Computed values

Q: What does HSE06 at r²SCAN's lattice give for the F$_{\mathrm{i}}$-O$_{\mathrm{i}}$ complex in Si-I (charge +1, C1 but nearly Cs symmetry, local vibrational mode: the 2nd highest of 3)?
A: The ω$_{harm}$ (64-site cell, 1 k-point) is 723 cm^-1.

Q: What does rev-vdW-DF2 give for the band of the antisymmetric N-C stretch of CH3 bonded to N (mixed with the rock of CH3 bonded to N; bend of OH bonded to Si; the lower in wavenumber of 2 such; one mode per cell) at the reacting site after the step O-H* + HfCp(NMe2)3 → O-Hf(C5H5)(NMe2)2* + HNMe2 on α-cristobalite SiO$_2$(101) surface with 4.9 single silanol groups per nm² (in-plane cell area of 1.6 nm²) (remark: such values missed their lab check in r2SCAN+rVV10; the product may have lower forms)?
A: The ω$_{harm}$ is 1108 cm^-1.